Computed values

At the PBEsol level, TiNbWAl5 (P4/mmm) (remark: without LO-TO splitting) shows a highest zone-center phonon of 340 cm⁻¹.